Calculated properties

* gas-phase dissociative ionization e⁻ + CH2OMe → CH3OCH⁺ + H + 2 e⁻, parent molecule: methoxymethyl radical: r2SCAN-D4//ωB97X-D3(BJ) (remark: not checked against measurements) thermochemical threshold at 0 K 11.68 eV
* the gas-phase dissociative ionization e⁻ + CH2FCH2 → C2H4⁺ + F + 2 e⁻, parent molecule: 2-fluoroethyl radical: r2SCAN-D4//ωB97X-D3(BJ) (remark: not checked against measurements) thermochemical threshold at 0 K 12.43 eV
* gas-phase electron-impact dissociative ionization e + HfF₄(NH₃) → HfF₄⁺ + NH₃ + 2e: r2SCAN-D4//ωB97X-D3(BJ) (remark: not checked against measurements) thermochemical threshold at 0 K 14.73 eV
* formation of the MoCl₃⁺/F⁻ ion pair in electron collisions with free MoFCl₃ molecules: CCSD(T)//ωB97X-D3(BJ) (remark: not checked against measurements) thermochemical threshold at 0 K 10.22 eV
* the gas-phase dissociative ionization e⁻ + HfCp2(OMe) → HfCp2 + OCH3⁺ (rearranged) + 2 e⁻: r2SCAN-D4//ωB97X-D3(BJ) (remark: not checked against measurements; a ground state's spin is unsure) thermochemical threshold at 0 K 12.31 eV
* gas-phase dissociative ionization e⁻ + InMe(NH2) → In(NH2)⁺ + CH3 + 2 e⁻: PBE0-D3(BJ)//ωB97X-D3(BJ) (remark: not checked against measurements) thermochemical threshold at 0 K 8.63 eV
* loss of F⁻ from SiHF₂I on gas-phase electron attachment to leave neutral SiHFI: PBE0-D3(BJ)//ωB97X-D3(BJ) (remark: not checked against measurements) thermochemical threshold at 0 K 3.17 eV
* gas-phase dissociative ionization e⁻ + GaMe3(PMe3) → GaMe2(PMe3) + CH3⁺ + 2 e⁻: r2SCAN-D4//ωB97X-D3(BJ) (remark: not checked against measurements) thermochemical threshold at 0 K 13.10 eV
* dissociative electron capture by gaseous WF₅Cl to give WF₄Cl⁻ and atomic fluorine: B2GP-PLYP-D3(BJ)//ωB97X-D3(BJ) (remark: not checked against measurements) thermochemical threshold at 0 K 2.17 eV
* formation of the GeBr⁺/O⁻ ion pair in electron collisions with free GeOBr molecules: CCSD(T)//ωB97X-D3(BJ) (remark: not checked against measurements) thermochemical threshold at 0 K 10.03 eV
* the gas-phase dissociative electron attachment e⁻ + MoCp2(OMe)2 → MoCp(OMe)2⁻ + Cp: B2GP-PLYP-D3(BJ)//ωB97X-D3(BJ) (remark: not checked against measurements) thermochemical threshold at 0 K 1.96 eV
* loss of O⁻ from In(O)H on gas-phase electron attachment to leave neutral InH: B2GP-PLYP-D3(BJ)//ωB97X-D3(BJ) (remark: not checked against measurements) thermochemical threshold at 0 K 2.06 eV
* gas-phase dissociative electron attachment e⁻ + TiMeF2 → TiF2 + CH3⁻: CCSD(T)//ωB97X-D3(BJ) (remark: not checked against measurements) thermochemical threshold at 0 K 2.82 eV
* gas-phase dissociative electron attachment e⁻ + BMeF2 → BMeF + F⁻: r2SCAN-D4//ωB97X-D3(BJ) (remark: not checked against measurements) thermochemical threshold at 0 K 3.94 eV
* gas-phase dissociative electron attachment e⁻ + Me2S → CH3SCH2⁻ (rearranged) + H, parent molecule: dimethyl sulfide: r2SCAN-D4//ωB97X-D3(BJ) (remark: not checked against measurements) thermochemical threshold at 0 K 1.70 eV
* electron-impact production of I⁺ from gaseous TiI with neutral Ti and 2 free electrons in the final state: r2SCAN-D4//ωB97X-D3(BJ) (remark: not checked against measurements; includes a large, rough spin-orbit shift; a ground state's spin is unsure) thermochemical threshold at 0 K 14.13 eV